*MoO(NH$_{3}$)(OH) → *MoO(NH$_{3}$) + *OH on β-Mo$_{2}$N(001) (Mo/N-terminated) by rev-vdW-DF2 (remark: this method missed its lab check) → reaction barrier measured from the adsorbed reactant 1.00 eV
SiO$_{2}$ layer on Si$_{0.75}$Ge$_{0.25}$(001) strained to match silicon in-plane, Si dangling bond (backed by two Si and one Ge, a centre of the Pb family) near the interface, 0.9 Å into the Si0.75Ge0.25 from interface 1, total charge 0, reaction: Si• + NH3 → Si-NH2 + H by HISS + transition-state theory with a kT/h prefactor (remark: one path at one site in one model; the bonds that change differ from those named; the released atom ends up bonded, not free; may include a change elsewhere in the stack; the products have a lower arrangement; not checked against measurements) → log10 of the ZPE-corrected reverse rate constant in s⁻¹ at 125 °C 4.1, log10 of the ZPE-corrected reverse rate constant in s⁻¹ at 400 °C 7.9
amorphous multicomponent oxide with In, Ga and Zn cations in a mole ratio of 5:1:3, Zn atom (bonded to 5 O; 3.97 Å from the defect) at an O vacancy (charge +2; the missing O was bonded to 1 Ga and 2 Zn; nearest metals Zn at 2.4 Å, Zn at 2.5 Å, Ga at 2.7 Å, In at 2.9 Å and Ga at 3.4 Å) by LAK on r2SCAN geometries (remark: such values missed their lab check; a learned potential made the glass) → ⁶⁷Zn NMR quadrupolar coupling parameter C_Q 20.9 MHz
Si, complex formed by an interstitial H atom and an interstitial N atom, charge 0, C1 symmetry, local vibrational mode: the 3rd highest of 4 by PBEsol at r2SCAN's lattice (remark: the structure may be metastable in r2SCAN) → ω$_{harm}$ (64-site cell, 1 k-point) 1020 1/cm
gas-phase dissociation TeMe(vinyl) → TeMe + C2H3 by CCSD(T)//ωB97X-D3(BJ) (remark: not checked against measurements) → bond strength (BDE, 0 K) 2.62 eV
SbH + H channel of gas-phase SbH$_{2}$ dissociation by PBE0-D3(BJ)//ωB97X-D3(BJ) (remark: not checked against measurements) → bond strength (BDE, 0 K) 2.56 eV
hydrogenated amorphous silicon carbide (SiC:H) with 42% H (modelled as Si40C44H60), reaction Si-H + NH3 → Si-NH2 + H2 of one molecule with one Si-H bond, at one 1.49 Å bond picked as typical, with the attacked Si bonded to 2 H and 2 C, and the leaving H to 1 Si by transition-state theory on r2SCAN+rVV10 (remark: not checked against measurements; the glass is a bond-switching model; may be several orders of magnitude too high; no tunnelling or back reaction) → log10(k/s⁻¹) at 25 °C, with the molecule already next to the bond -20.7, base-10 logarithm of the per-bond reaction rate in s⁻¹ under equilibrium with the gas phase (p = 1 bar, T = 25 °C) -27.1
interstitial F in amorphous In2O3, at a site where it rests at charge -1 as a fluoride ion, with F bonded to In at 2.20 Å, In at 2.31 Å, Fermi level at the conduction band minimum, against ½F2 by HSE06 (relaxed in HSE06) (remark: a learned potential made the glass; not checked against measurements; one site in one model) → formation energy in charge state -1 -2.86 eV
an O vacancy in amorphous Ga-Zn oxide (Ga:Zn = 2:1), 168-atom sample no. 7, Fermi level at the conduction band minimum, against ½O2 by DD-PBE0 (remark: a learned potential made the glass; not checked against measurements; corrected for the glass's own relaxation) → formation energy at the most stable site in charge state +2 3.98 eV
a single Nb adatom on one layer of pseudomorphic Nb on Ta(110) by RPBE (remark: the same calculation in r2SCAN+rVV10 missed its lab check on metal adatoms; functionals disagree on its spin; the added element's arrangement is assumed) → adsorption energy relative to the free atom (negative = bound) -5.020 eV
gas-phase dissociative ionization e⁻ + SnCl2(PMe3) → SnCl2⁺ + PMe3 + 2 e⁻ by B2GP-PLYP-D3(BJ)//ωB97X-D3(BJ) (remark: not checked against measurements) → reaction threshold energy from thermochemistry at 0 K 11.17 eV
surface decomposition of SiCl2CH2CHCH2* to SiClCH2CHCH2* + Cl* on the Si termination of NiSi2(111) by rev-vdW-DF2 (remark: this method missed its lab check) → reaction barrier measured from the adsorbed reactant 0.67 eV